| formula | system | functional | remark | shortest intermolecular d(Cu···O) [Å] |
|---|---|---|---|---|
| solid Cu4(C3F5O2)4 (C3F5O2 has SMILES O=C([O-])C(F)(F)C(F)(F)F) | molecular crystal, space group P-1, 2 formula units per primitive cell, an ordered model of a disordered crystal | rev-vdW-DF2 | the crystal's bond lengths may be wrong, to judge by measurements | 2.53 |